Computed values

the reaction CH3C(O)NCH2* → CH3C(O)NCH* + H* on Rh(111) / harmonic transition-state theory on rev-vdW-DF2 (remark: this method missed its lab check on barriers) / log10 of the forward rate constant in s⁻¹ (200 °C) 6.9 / log10 of the forward rate constant in s⁻¹ (300 °C) 8.0 / log10 of the forward rate constant in s⁻¹ (400 °C) 8.8 / log10 of the backward rate constant in s⁻¹ (300 °C, per site at unit coverages) 7.5 / log10 of the reaction probability per collision from the gas (300 °C) 0.0
GaN(0001)-2×2, N adatom structure, H-covered, reaction Mg(C5H5)2(g) + H* → MgC5H5* + C5H6(g) (exchange with a surface group; the molecule's C atom bonds to the surface group's H atom, and the rest of the molecule stays on the surface) at a surface N adatom, surface cell area 1.05 nm² / r²SCAN+rVV10 (remark: not checked against measurements; the saddle covers only part of the step) / activation barrier (from the adsorbed state) 1.61 eV / transition-state energy (relative to the separated reactants) 0.59 eV / reverse barrier (from the adsorbed state) 0.68 eV / overall barrier (largest rise from any state to a later one, desorption included) 1.74 eV
bare Ru(0001), trimethoxy(propyl)silane adsorbed, 1.01 nm² cell / transition-state theory on rev-vdW-DF2//r²SCAN+rVV10 (remark: this method missed its lab check on desorption) / Arrhenius activation energy of molecular desorption (250 °C) 1.37 eV / log10 of the rate constant of molecular desorption in s⁻¹ (150 °C) 3.9 / log10 of the rate constant of molecular desorption in s⁻¹ (250 °C) 7.0 / log10 of the rate constant of molecular desorption in s⁻¹ (350 °C) 9.1 / log10 of the rate constant of molecular desorption in s⁻¹ (450 °C) 10.6
rearranged OH-terminated amorphous Al₂O₃ with 3.6 OH/nm² replaced by F, surface unit cell of 1.11 nm² / r²SCAN+rVV10 (remark: a rebuilt layer, which a real surface needn't reach; one patch of a glass that a learned potential made) / shift of the vacuum level from the unmodified surface (against the potential deep in the slab) 1.23 eV
rearranged form of fluorinated β-Ga2O3(010), with terminal F and bridging F, recoil ejection of F from the surface, F recoil perpendicular to and away from the surface, outermost site, 1 F–Ga surface bond, cell area 1.37 nm², 0 K / RPBE on r²SCAN geometries (remark: not checked against measurements) / frozen-atom removal energy (to take neutral F far away with every atom frozen) 4.95 eV
first transition state in the aqueous cleavage of the Si-O bond of Si(CH2SiH3)(OH)2-OSiH3 (a cluster model of a low-k film or a silane's monolayer) by water, 3 further explicit waters, in pure water, associative path; at this point: Si-O forms and 2 H transfers / B3LYP-D4/C-PCM / Si-O distance (bond to the leaving group) 1.766 Å / magnitude of the imaginary frequency 680 cm-1 / Si-O distance (forming bond) 1.835 Å / angle between the forming bond and the bond to the leaving group 174 degrees
gaseous IrBr4, name: iridium tetrabromide / binary-encounter-Bethe (BEB) theory on Hartree-Fock orbitals with an ωB97M-V threshold (remark: not checked against measurements; its ionization threshold is unsure; Hartree-Fock's electronic state may differ from DFT's; a ground state's spin is unsure) / total electron-impact ionization cross section at 70 eV 19.3 Å² / total electron-impact ionization cross section at 100 eV 18.4 Å² / total electron-impact ionization cross section at 200 eV 14.2 Å² / total electron-impact ionization cross section at 500 eV 8.14 Å² / total electron-impact ionization cross section at 1000 eV 4.89 Å²
unsupported (001) nanosheet comprising 6 cationic layers of m-HfO₂ (P21/c), 1 O adsorbed as peroxide per 26 Å² cell on each surface / one-shot HSE06 on r²SCAN+rVV10 orbitals and geometries (remark: not checked against measurements) / surface energy (mean of both faces, relative to the crystal and free O2 at 0 K) 1.8 J/m² / energy relative to the bulk monoclinic (P21/c) phase and free O2 at 0 K 488.5 meV per cation / energy change from the bare film (per O added as a peroxide, taking up O2, negative if favorable) 0.271 eV / change in ionisation energy from the bare film (from the bulk band edge, mean of both faces) 0.13 eV
H-covered Si(001)-2×1 with rebonded SB steps, reaction SiH4(g) + H* → SiH3* + H2(g) (exchange with a surface group; the molecule's Si atom gives one of its own H atoms to the leaving group, and takes the surface's) at a surface Si atom that is rebonded to a step, 4.73 nm² cell / transition-state theory on r²SCAN+rVV10 (remark: not checked against measurements) / log10 of the rate of crossing the barrier in s⁻¹ (from the gas at 1 Torr, per free site, 400 °C) -10.6 / log10 of the rate of crossing the barrier in s⁻¹ (from the gas at 1 Torr, per free site, 600 °C) -7.0 / log10 of the rate of crossing the barrier in s⁻¹ (from the gas at 1 Torr, per free site, 800 °C) -4.6 / log10 of the rate of crossing the barrier in s⁻¹ (from the gas at 1 Torr, per free site, 1000 °C) -3.0
heavily doped InP (F-43m) with 3.12% substitution of In by Si ([Si] = 6.1×10²⁰ cm⁻³), periodic impurity array (q = 0), undoped r2SCAN+rVV10 latt. params., w/o SOC / LAK on r²SCAN geometries (remark: not checked against measurements; the sampled k-points may miss some valleys) / Fermi level above the conduction band edge (undoped host with as many electrons in jellium) 0.817 eV
clean Mo(110), reaction MoCl5 → MoCl4* + Cl* at a full inhibitor layer of pinacolborane (bound by HBpin → BC6H12O2* + ½ H2; 2.6 per nm²), 1.54 nm² surface unit cell / r²SCAN+rVV10 (remark: an unconfirmed saddle) / Bader charge of the reacting Cl atom at the transition state -0.65 e
rearranged OH-terminated amorphous InGaZnO₄ with 5.2 OH/nm² replaced by F, removal of one surface atom as GaF3(g), surface unit cell of 1.16 nm² / rev-vdW-DF2//r²SCAN+rVV10 (remark: not checked against measurements; an upper bound; one patch of a glass that a learned potential made) / removal energy (at the easiest site found, with any ligands taken from the surface) 5.04 eV